{"compound": "free-standing (101) slab of tetragonal (P42/nmc) ZrO2 with 6 cation layers", "system": "indexed on a 3.6 × 3.6 × 5.2 Å cell, with 2 H2O taken up on each face, doped with 2 Al for Zr and 1 O vacancy per 45 Å² cell, dopants in the outermost cation layer", "method": "r²SCAN+rVV10", "remark": "this method missed its lab check; includes a lasting rearrangement of the host; the doped film is only metastable with the dopants in the middle", "segregation energy relative to the film center (negative = favorable) [eV per Al]": -0.996}